[DFT (r2SCAN)] CsAuSeS [P2/m], 4 + 4 superlattice (remark: doubtful): hole mass (harmonic mean over directions) = 1.337 m_e
[DFT (r2SCAN)] Cs2Cu2SSe [Amm2]: volume = 35.3 Å³/atom
[DFT (PBEsol)] rhombohedral Ti2Al3Pt3 [R-3m, rhombohedral], 1/1 superlattice: density of states within about 0.4 eV of the Fermi level = 0.616 states/eV per atom, shear modulus (Hill average) = 83.51 GPa, Young's modulus (Hill average) = 217.5 GPa, Poisson's ratio (Hill average) = 0.302, longitudinal speed of sound in a polycrystal = 5.271 km/s, transverse speed of sound in a polycrystal = 2.805 km/s
[DFT (r2SCAN)] Nb2Ti2MoWCo2 [Pma2], 2 + 2 superlattice: mean distance from W to its 14 nearest neighbours = 2.884 Å
[DFT (PBEsol)] rhombohedral BaSrRuNbO6 [R-3m, rhombohedral], 2/2 superlattice: formation energy = -2.57 eV/atom
[DFT (r2SCAN)] monoclinic Cs2BiSbTe4 [Pm, monoclinic], 2/2 superlattice: computed band gap = 0.98 eV
[DFT (r2SCAN)] monoclinic Sc3CuPt [P2/c, monoclinic], 2/2 superlattice: density of states within about 0.4 eV of the Fermi level = 0.781 states/eV per atom
[hybrid DFT (HSE06)] monoclinic K2AlRhSeS3 [Cm, monoclinic], 1/1 superlattice: mean distance from Rh to its 6 nearest neighbours = 2.441 Å, mean distance from Al to its 6 nearest neighbours = 2.473 Å
[rev-vdW-DF2] GaTeSiAs, 2D form, bilayer, 180° twist, Te on top of As: computed band gap = 0.72 eV
[DFT (r2SCAN)] tetragonal Zr4FeCo [I422, tetragonal]: volume = 18.5 Å³/atom
[PET-OMat-S (machine-learned potential)] MoCoRhGa [P4/mmm], 2 + 2 superlattice: formation energy = -0.19 eV/atom
[r2SCAN+D3(BJ)] AgAuF4 [Pmmm], 1 + 1 superlattice: formation energy = -1.06 eV/atom
[MACE-MPA-0 (machine-learned potential)] trigonal TiNbC [P-3m1, trigonal], 2/2 superlattice: elastic constant C44 = 20.98 GPa, Poisson's ratio (Hill average) = 0.357
[BEEF-vdW] hexagonal Ti2AlO [P63/mmc, hexagonal]: formation energy = -1.47 eV/atom
[DFT (PBEsol)] tetragonal Sr6SnSiO2 [P4/mmm, tetragonal], 1/1 superlattice: volume = 25.6 Å³/atom
[r2SCAN+D4] orthorhombic ordered Cd0.5Hg0.5O [Pmma, orthorhombic], 1/1 superlattice: reflectance at 589 nm = 26.01 %, refractive index at 589 nm = 2.902, extinction coefficient at 589 nm = 0.681, refractive index at 193 nm = 1.735, extinction coefficient at 193 nm = 0.944
[DFT (r2SCAN)] wurtzite GaAs [P63mc]: electron effective mass = 0.06 m_e [experiment: GaAs (phase not stated): electron mass 0.067 m_e (Γ minimum)]
[DFT (r2SCAN)] Nb6TlIn [P-4m2], 2 + 2 superlattice: volume = 18.8 Å³/atom
[DFT (PBEsol)] SrAuSnPb [C2/m], 2 + 2 superlattice: density of states within about 0.4 eV of the Fermi level = 0.383 states/eV per atom
[DFT (PBEsol)] hcp Ag [P63/mmc]: density of states within about 0.4 eV of the Fermi level = 0.276 states/eV per atom, shear modulus (Hill average) = 35.39 GPa, Young's modulus (Hill average) = 96.50 GPa, elastic constant C11 = 168.5 GPa, elastic constant C12 = 103.4 GPa, elastic constant C13 = 80.52 GPa [experiment: Ag (Fm-3m): shear modulus 27 GPa; Ag (fcc, Fm-3m): Young's modulus 75.8 GPa (average)]
[DFT (r2SCAN)] CsKCAs2 [C2/m], 4 + 4 superlattice (remark: doubtful): hole mass (harmonic mean over directions) = 1.192 m_e
[DFT (LDA)] PdTeSe [P3m1], 3 + 3 superlattice: volume = 21.1 Å³/atom
[DFT (LDA)] hexagonal VPt2Ga [P63/mmc, hexagonal]: formation energy = -0.42 eV/atom
[DFT (LDA)] trigonal Ag2AlGaS4 [P3m1, trigonal], 1/1 superlattice (remark: doubtful: it includes the strain energy of another functional's geometry): formation energy = -0.66 eV/atom
[DFT (r2SCAN)] MnCr [P4/mmm], 3 + 3 superlattice (remark: doubtful): volume = 13.9 Å³/atom
[DFT (r2SCAN)] Pd4Al3Ga3 [P2/c], 2 + 2 superlattice: volume = 16.0 Å³/atom
[DFT (r2SCAN)] hexagonal CoMoAs2 [P63/mmc, hexagonal]: volume = 14.8 Å³/atom
[PET-OMat-S (machine-learned potential)] hexagonal YNi2Sb [P63/mmc, hexagonal]: volume = 17.7 Å³/atom
[PET-OMAD-S (machine-learned potential)] cubic ordered Nb3Te0.5S0.5 [F4132, cubic], 2/2 superlattice: shear modulus (Hill average) = 75.90 GPa, Young's modulus (Hill average) = 197.7 GPa, Poisson's ratio (Hill average) = 0.302, longitudinal speed of sound in a polycrystal = 5.511 km/s, transverse speed of sound in a polycrystal = 2.934 km/s, elastic Debye temperature = 380.5 K
[DFT (r2SCAN)] tetragonal Pt4CuAuIn2 [P4/nmm, tetragonal], 2/2 superlattice: formation energy = -0.39 eV/atom
[HISS] L21 FeCo2Ge: density of states within about 0.4 eV of the Fermi level = 0.150 states/eV per atom, spin polarisation near the Fermi level = 43.99 %, largest spin moment on one atom = 3.360 μB
[DFT (r2SCAN)] orthorhombic ordered Sn0.5Ge0.5S2 [P2221, orthorhombic], 2/2 superlattice: mean distance from Sn to its 4 nearest neighbours = 2.409 Å